KLaF4 [I41/amd, #141] by r2SCAN → decomposition energy (negative if stable) 22 meV/atom
Y2O2(SeO3) [P21/m] by r2SCAN+rVV10 → decomposition energy (negative if stable) 13 meV/atom
AgSb2Te4 [R3m, #160] by r2SCAN+rVV10 → decomposition energy (negative if stable) 67 meV/atom, Fermi-level density of states 0.56 per eV per atom
NiPtGe [Pnma, #62] by r2SCAN → decomposition energy (negative if stable) 30 meV/atom
LiSiON [P42/m] by r2SCAN → decomposition energy (negative if stable) 33 meV/atom
RhVO4 [Cmcm, #63] by r2SCAN → decomposition energy (negative if stable) -41 meV/atom
Ti3Mo2Ga3 [P63/mcm, #193] by r2SCAN → decomposition energy (negative if stable) 41 meV/atom, Fermi-level density of states 0.46 per eV per atom
Mg2Ni2Si [Immm] by r2SCAN → decomposition energy (negative if stable) 52 meV/atom, Fermi-level density of states 0.37 per eV per atom